Calculated properties

At the DD-PBE0 on HSE06 geometries level, the Vac_O–C_O pair in β-Ga2O3 [C2/m] (charge -1, spin 1/2, on the O site with 3 Ga at a mean 1.91 Å and the O site with 4 Ga at a mean 2.01 Å, about Cs symmetry, nucleus: C with 4 Ga at 1.93 to 1.96 Å, part of the defect, 4.1 Å from the atom with the most spin) (remark: this charge is never the stable one) shows a ¹³C Fermi contact term a of 33.3 MHz, a dipolar part of the ¹³C hyperfine interaction, (A∥ − A_iso)/2 of 5.03 MHz and a Voronoi atomic spin population ρ of 0.052 electrons.
According to binary-encounter-Bethe (BEB) theory on Hartree-Fock orbitals with an ωB97M-V threshold, gaseous In(NCO)2 (name: bis(isocyanato)indium) (remark: this method missed its lab check) has a maximum total EI cross section of 11.5 Å².
At the HISS level, N on O's site in anatase TiO2 [I41/amd] (net spin 0 μB at charge +5 and 1 μB at charge +4) (remark: it has rearranged away from the named sites; one charge is never the lowest (negative U); an unsure charge correction; from an extrapolated curve; such barriers missed their lab check, and real ones can be far lower) shows an electron capture barrier E_b (classical, CCD, initial charge state q = +5) of 0.00 eV.
At the PBEsol on r²SCAN geometries level, Pd substituted at the W position in non-crystalline Ni55W45 (site-averaged) (remark: the same calculation in r2SCAN missed its lab check; a learned potential made the glass; only 1 site gave a value; sites were chosen for an easy hop of the host's atom) shows a vacancy-assisted diffusion activation energy measured from the W self-diffusion value (difference of migration barriers, less the binding to the vacancy) of -0.61 eV.
According to r2SCAN, the Vac_Y–N_O pair in cubic O3Y2 (charge +4, C1 symmetry, local vibrational mode: the 4th highest of 6) (remark: its lab check passed, but had no case like this) has a harmonic wavenumber ν̃ of 767 cm⁻¹ and a harmonic vibrational frequency with the defect's ¹⁴N replaced by ¹⁵N of 747 cm⁻¹.
At the PBEsol ΔSCF on r²SCAN+rVV10 geometries level, a C atom (bonded to H, 2 C and Mo; one of 4 alike) of intact adsorbed Mo(C6H6)2 on Mo(110) (clean surface) (at a coverage of 0.89/nm²) (remark: its lab check passed, but had no case like this; partly dissociated, with a bond stretched by over 18%) shows a binding energy of the C 1s photoemission line (zero at the Fermi level, calibrated using one measured line) of 284.14 eV.
According to r²SCAN+rVV10//rev-vdW-DF2, the reaction RuCl2(CO)3* → RuCl2(CO)2* + CO* on Al-terminated RuAl(100) precovered with 3.7 C2H5 per nm² (1.07 nm² cell) (remark: the same calculation in rev-vdW-DF2 missed its lab check on clean surfaces' barriers) has an E_TS relative to the gas-phase reactant of -2.89 eV.
According to r²SCAN+rVV10 with HSE06 band edges, Ge_Se in antimonselite (Sb2Se3) (substitutional on Wyckoff letter c (multiplicity 4), antimony coordination number 3, mean neighbour distance 2.87 Å) (remark: a further charge may be stable) has a most positive stable charge state of 4 e and a q_min (lowest stable charge state) of -2 e.
At the DD-RSH-CAM level, Ge_As in Al3As4In [P-43m] (atomically ordered alloy) (remark: this method missed its lab check) shows a transition level ε(0/-1) measured from the VBM of 0.52 eV and a transition level ε(0/-1) measured down from the CBM of 1.74 eV.
According to r²SCAN+rVV10, the band of the rock of GeH3 bonded to Ge (2 modes per cell) at the reacting site after the step Ge2H6(g) → GeH3* + GeH3* (at two bonded surface atoms (bare Si and bare Ge)) on otherwise H-covered Si(110) (1.3 nm² cell) (remark: the product may have lower forms) has an ω_harm (lowest mode of the band) of 462 cm⁻¹ and a max. harmonic freq. in the band of 473 cm⁻¹.
According to ωB97M-V/SMD//B3LYP-D4, the first intermediate in the aqueous oxidation of the Si-H bond of Si(SiH3)(SnH3)(OH)-H (a cluster model of SiGeSn) by peracetic acid (3 further explicit waters, etchant at 1 mol/L, multistep oxidation; at this point: adduct) has a Wiberg bond order between the central Si and the leaving H of 0.86, an IAO-derived charge of the silicon center of 0.93 e and an IAO-derived partial atomic charge on the H being displaced of -0.18 e.
According to PBEsol on HSE06 geometries, the Ti_Al–O_N pair in wurtzite AlN [P63mc] (charge 0, spin 1, about Cs symmetry, nucleus: Al with 3 N at 1.85 to 1.88 Å and 1 O at 1.86 Å, 3.18 Å from the atom with the most spin, mean of 2 alike) has a ²⁷Al nuclear quadrupole coupling constant (NQCC) of 9.27 MHz and a Voronoi atomic spin population ρ of 0.011 electrons.
According to r²SCAN + T-matrix and Boltzmann transport, As_Ga in GaInO4Zn [R3m] (ordered approximant, net defect charge +2 e, 1×10²⁶ defects/m³, e-ph scattering omitted) (remark: this method missed its lab check on dopants that give free carriers; the defect's scattering is probably a little low; the real, disordered material conducts heat much less well) has a lattice contribution to the thermal conductivity in the c direction at 300 K of 16.3 W m-1 K-1.
At the ωB97M-V/C-PCM//B3LYP-D4 level, the oxidation of the Ge–Te bond in the GeTe cluster model GeH2(OH)-TeGeH3 by Br2 in aqueous solution (3 additional explicit water molecules, 1 M etchant, stepwise oxidation, alternative to the lowest pathway found) (remark: this method missed its lab check; rough, as a constrained structure stands in for a saddle) shows a ΔG‡(25 °C, largest rise from reactants or any earlier minimum) of 35.2 kJ/mol.
According to HSE06, Ca on Al's site next to interstitial H in α-Al2O3 [R-3c] (charge +2, spin 1, about C1 symmetry, nucleus: Al with 6 O at 1.80 to 2.19 Å, 2.19 Å from the atom with the most spin) (remark: the isotropic part lacks core polarization) has a principal ²⁷Al hyperfine coupling of smallest magnitude of -11.1 MHz, an aluminum-27 A-tensor principal value ranked second by magnitude of -11.7 MHz and a largest-magnitude principal value of the ²⁷Al hyperfine tensor of -12.0 MHz.
At the binary-encounter-Bethe (BEB) theory on G0W0 levels//ωB97X-D3(BJ) level, gaseous Rh(OH) (name: hydroxorhodium) (remark: not checked against measurements) shows a total electron impact ionisation cross-section at 10 eV of 0.505 Å², a total electron impact ionisation cross-section at 12 eV of 1.43 Å², a total electron impact ionisation cross-section at 15 eV of 2.92 Å², a total electron impact ionisation cross-section at 20 eV of 4.99 Å², a total electron impact ionisation cross-section at 30 eV of 7.48 Å² and a total electron impact ionisation cross-section at 50 eV of 9.43 Å².
At the LAK ΔSCF on r²SCAN geometries level, an N atom (bonded to 1 Ta at 1.90 Å and 2 Hf at 2.19 Å; 0.1 Å from the defect's centre; 1.9 Å into the amorphous HfO2 from the electrode's outer plane) at an O vacancy (2.0 Å into the amorphous HfO2 from the electrode's outer plane) in a stack of amorphous HfO2 capacitor with TaN(001) electrodes and 4.8 excess O atoms per nm² (remark: atoms' shifts narrowly missed their lab check; one small model of the interface; the stack has a lower, rebuilt form; includes a wider rearrangement of the stack; atoms move off their sites) shows a N 1s BE shift vs. the same atom without the defect of -1.41 eV.
At the rev-vdW-DF2 level, the dissociation of adsorbed CH3O into adsorbed CH3 and O on Si/Ti-terminated C54 TiSi2(131) (a < b < c setting) shows a breaking C-O bond distance at the TS of 1.78 Å, a magnitude of the imaginary vibrational wavenumber at the saddle point, slab kept rigid of 655 cm⁻¹, a Bader charge on the adsorbate in the transition state (net) of -1.09 e and a zero-point vibrational energy correction to the forward reaction barrier of -0.11 eV.
At the PBEsol on HSE06 geometries level, Ga on Si's site next to Ge on Si's site in α-quartz SiO2 [P3221] (charge 0, spin 1/2, about C1 symmetry, nucleus: Si with 4 O at 1.60 to 1.62 Å, 3.97 Å from the atom with the most spin) (remark: HSE06, which gave the structure, may spread the hole too far) shows a Voronoi atomic spin population ρ of -0.001 electrons.
According to r²SCAN ΔSCF on HSE06 geometries, a Si atom (bonded to 1 H at 1.48 Å, 2 Si at 2.35 Å and 1 Ge at 2.39 Å; bonded to the added H; 1.5 Å into the Si0.75Ge0.25 from the Si0.75Ge0.25/SiO2 interface at the channel's upper face) at a Si vacancy with added 2 H (charge 0; 2.5 Å into the Si0.75Ge0.25 from the Si0.75Ge0.25/SiO2 interface at the channel's upper face) in a stack of HfO2/SiO2 on Si0.75Ge0.25(001) strained to Si (remark: atoms' shifts narrowly missed their lab check; one small model of the interface; the alloy is an ordered stand-in; the frozen core made Si's shifts 12% too large in test molecules) has a Si 2p BE shift vs. the same atom without the defect of -0.14 eV.
According to r²SCAN+rVV10, a bilayer of H-WSTe (S-W-Te from the bottom) in AbA CbC stacking (stacking sequence read from the bottom up, capital letters denote anions) (remark: not checked against measurements; rough, as the gap is nearly or fully closed) has a total energy referenced to the AbA BaB-stacked structure of 25.71 meV per unit cell, a ΔV (top vacuum − bottom vacuum) of 2688.6 mV and an interlayer charge transfer (electrons moved from the lower to the upper layer) of 6.90 ×10¹² cm⁻².
According to harmonic transition-state theory on RPBE//rev-vdW-DF2, the dissociation of Ir(CH2CHCH2)(CO)3* into Ir(CH2CHCH2)(CO)2* and CO* on the Ir(211) surface precovered with CO at 7.7 nm⁻² (surface cell area 1.82 nm²) (remark: may be too fast, as any rise to the separated fragments isn't counted) has a log10 of the reactive sticking coefficient at 300 °C, neglecting site blocking by the layer of -18.7.
At the ωB97M-V/SMD//B3LYP-D4 with no outer waters level, [Mg(C6H6O7)(H2O)3] dissolved in water (octahedral, singlet, ligand bound by 1 alcohol OH and 2 carboxyl O, protonated at carboxyl O and coordinated alcohol O; ligand, in any protonation state: citrate) shows an IAO charge on Mg of 1.65 e, an IAO-based charge of coordinated citrate of -1.81 e, an average intrinsic atomic orbital (IAO) charge per coordinated water molecule of 0.06 e and an IAO partial charge of the most positively charged hydrogen atom of 0.436 e.
According to r2SCAN, an O atom (bonded to 2 Ga and 1 Zn; 2.87 Å from the defect) at interstitial H (charge +1; as a hydroxyl; nearest metals Ga at 2.4 Å, Zn at 2.5 Å, Zn at 2.6 Å, Ga at 2.8 Å and Ga at 3.1 Å) in amorphous Ga-Zn mixed oxide with a molar Ga-to-Zn ratio of 2:1 (remark: such values missed their lab check; a learned potential made the glass) has a ¹⁷O quadrupole coupling C_Q (eQV_zz/h) of 5.22 MHz and an EFG tensor asymmetry of 0.84.
According to ωB97M-V/C-PCM//B3LYP-D4, the aqueous cleavage of the Si-N bond of Si(CH3)3-NHSiH3 (a cluster model of SiCN) by OH⁻ with N(CH3)4⁺ (3 further explicit waters, etchant at 1 mol/L, its parts already together, associative path) (remark: this method missed its lab check; ωB97M-V's Si-N barriers are far below those from measured etch rates) has a ΔG‡(25 °C, largest rise from reactants or any earlier minimum) of 87.7 kJ/mol and a log10(k_Eyring/s⁻¹) per bond at 25 °C with 1 mol/L pre-associated etchant of -2.6.
At the r²SCAN+rVV10 level, an S vacancy with added O near the interface of amorphous SiO2 on monolayer MoS2 (distance to interface 1 = 1.5 Å, in 1L-MoS2) (remark: one site in one model; shallow levels aren't counted) shows an equilibrium defect charge for any Fermi-level position within the band gap of monolayer MoS2 of 0.00 e.
According to HSE06 ΔSCF on r²SCAN+rVV10 geometries, a Mg atom (in C5H5Mg; bonded to 5 C, and to 2 Cl of the surface) of reacted MgCp2 (turned into C10H10ClMg (with Cl from the slab, on Cl and Si)) on Si0.5Ge0.5(100)-(2×1), with one Cl on each dimer atom (coverage 0.82 per nm²) (remark: its lab check passed, but had no case like this; one random arrangement of the alloy; its calibration, in a metal, may not carry over; other products may be lower) has a Mg 2p3/2 binding energy (referenced to the vacuum level of the adsorbate-free surface, calibrated to one measured line) of 56.34 eV.
According to DD-r²SCAN, the N_O–Ba_Hf pair in monoclinic HfO2 (most stable configuration of each charge state) (remark: not checked against measurements) has a transition level ε(+2/-1) measured from the VBM of 2.41 eV, a ∂(ε(+2/-1) − E_VBM)/∂P of 10 meV/GPa and a pressure dependence of the (+2/-1) level depth below E_C, d(E_C − E_T)/dP of -2 meV/GPa.
According to rev-vdW-DF2//r²SCAN+rVV10, the removal of one surface atom as RhI(g) on initially bare Rh(111), after adsorbing 8.0 I per nm² (0.75 nm² cell) (remark: not checked against measurements; an upper bound; r2SCAN+rVV10's magnetism here may be an artefact) has a removal energy at the easiest site found, with any ligands taken from the surface of 5.11 eV.
According to binary-encounter-Bethe (BEB) theory on G0W0 levels//ωB97X-D3(BJ), gaseous CrF3 (name: chromium trifluoride) (remark: not checked against measurements) has a total electron impact ionisation cross-section at 100 eV of 6.91 Å², a total electron impact ionisation cross-section at 200 eV of 6.48 Å², a total electron impact ionisation cross-section at 500 eV of 4.39 Å² and a total electron impact ionisation cross-section at 1000 eV of 2.83 Å².
At the r2SCAN level, an O atom (bonded to 1 In and 2 Ga; 3.03 Å from the defect) at an O vacancy holding one H (charge -1; as H on metal; the missing O was bonded to 2 In, 1 Ga and 1 Zn; nearest metals Zn at 1.8 Å, Ga at 2.0 Å, In at 2.2 Å, In at 2.6 Å and In at 3.3 Å) in amorphous phase of In-Ga-Zn-O with 3:2:1 cation stoichiometry (remark: such values missed their lab check; a learned potential made the glass; it may ionize in a larger cell; metals trap two of the electrons, and in HSE06 such forms are almost never as stable as charge +1; includes a lasting rearrangement of the glass) shows a ¹⁷O quadrupole coupling C_Q (eQV_zz/h) of 5.59 MHz and an EFG tensor asymmetry of 0.53.
At the DD-RSH-CAM level, As_O in O4SnZn2 [P4122] (site 8d, coordination Zn ×3, Sn ×1, d_avg = 2.04 Å) shows a nearest-neighbour As–O distance, charge state +1 of 1.93 Å, an arsenic displacement from the lattice site in the +1 charge state of 0.66 Å, a nearest-neighbour As–Zn distance, charge state 0 of 2.33 Å, an arsenic displacement from the lattice site in the 0 charge state of 0.40 Å, a nearest-neighbour As–Zn distance, charge state -1 of 2.28 Å and an arsenic displacement from the lattice site in the -1 charge state of 0.36 Å.